DFT results

We ran r2SCAN with HSE06 band edges on the Si_Ba defect in rhombohedral BTO and found that its zero-phonon transition energy for hole capture by the q = 0 defect is 3.10 eV, its relaxation energy E_rel (hole capture, initial charge 0) is 1.18 eV, its mean phonon energy of the q → q + 1 hole-capture transition with q = 0 is 68 meV, its lower limit on the Huang–Rhys factor for hole capture by a center of charge 0 is 17.4, its classical hole capture barrier (q = 0) is 0.78 eV and its luminescence band width at 300 K for capture of a hole by the defect with charge 0 is 0.72 eV.

We ran r2SCAN with HSE06 band edges on interstitial Ag in wurtzite BeO in P63mc (remark: a lower state may be missing; the guest may have taken a host atom's site; the carriers may be the host's own) and found that its zero-phonon transition energy for hole capture by the q = 0 defect is 6.54 eV, its relaxation energy E_rel (hole capture, initial charge 0) is 1.20 eV and its luminescence band width at 300 K for capture of a hole by the defect with charge 0 is 0.83 eV.

We ran HSE06 on Nb on Si's site in Si2CN4 in Aea2 (remark: this method missed its lab check on levels) and found that its ZPL position for electron capture by a center of charge +1 is 3.13 eV, its lattice reorganization energy λ (e⁻ capture, initial q = +1) is 0.75 eV, its avg. phonon energy (e⁻ capture at q = +1) is 120 meV, its classical activation energy for non-radiative electron capture by a centre of charge +1 is 1.89 eV, its peak photon energy emitted if electron capture by the +1 charge state is radiative is 2.38 eV and its 300 K emission peak width (FWHM) for capture of a CBM electron by the +1 charge state is 0.71 eV.

When the P_Al defect in luzonite-type Ga0.75Al0.25As (an ordered alloy) is calculated with DD-RSH-CAM (remark: a charge may not be stable), the zero-phonon transition energy for hole capture by the q = 0 defect is 1.05 eV, the relaxation energy E_rel (hole capture, initial charge 0) is 1.33 eV and the classical hole capture barrier (q = 0) is 0.01 eV.

When the Ru_In defect in ordered In0.25Al0.75As in P-43m (an ordered alloy) is calculated with DD-RSH-CAM, the zero-phonon transition energy for hole capture by the q = -1 defect is 1.38 eV, the relaxation energy E_rel (hole capture, initial charge -1) is 0.23 eV, the mean phonon energy of the q → q + 1 hole-capture transition with q = -1 is 28 meV, the lower limit on the Huang–Rhys factor for hole capture by a center of charge -1 is 8.3, the classical hole capture barrier (q = -1) is 1.41 eV and the emission peak energy for radiative hole capture in charge state -1 is 1.15 eV.

We ran HSE06 on Re on Hf's site in HfZrO4 in Cmmm and found that its ZPL position for electron capture by a center of charge +1 is 2.84 eV, its lattice reorganization energy λ (e⁻ capture, initial q = +1) is 0.99 eV, its avg. phonon energy (e⁻ capture at q = +1) is 82 meV, its Huang–Rhys factor (lower bound) for electron capture in the +1 charge state is 12.1, its classical activation energy for non-radiative electron capture by a centre of charge +1 is 0.87 eV and its peak photon energy emitted if electron capture by the +1 charge state is radiative is 1.85 eV.

When Ag on Al's site in Al8SbAs7 in F-43m (an ordered alloy, on the 16e site with 4 As neighbours at a mean 2.48 Å) is calculated with DD-RSH-CAM (remark: may be too deep), the ZPL position for electron capture by a center of charge -1 is 0.80 eV, the lattice reorganization energy λ (e⁻ capture, initial q = -1) is 0.12 eV, the avg. phonon energy (e⁻ capture at q = -1) is 36 meV, the Huang–Rhys factor (lower bound) for electron capture in the -1 charge state is 3.2, the classical activation energy for non-radiative electron capture by a centre of charge -1 is 1.00 eV and the peak photon energy emitted if electron capture by the -1 charge state is radiative is 0.69 eV.

We ran DD-RSH-CAM on the W_Zn defect in ordered Mg0.5Zn0.5O in Pmc2_1 (an ordered alloy) and found that its zero-phonon transition energy for hole capture by the q = +2 defect is 3.08 eV, its relaxation energy E_rel (hole capture, initial charge +2) is 1.27 eV, its mean phonon energy of the q → q + 1 hole-capture transition with q = +2 is 81 meV, its lower limit on the Huang–Rhys factor for hole capture by a center of charge +2 is 15.7, its classical hole capture barrier (q = +2) is 0.64 eV and its emission peak energy for radiative hole capture in charge state +2 is 1.81 eV.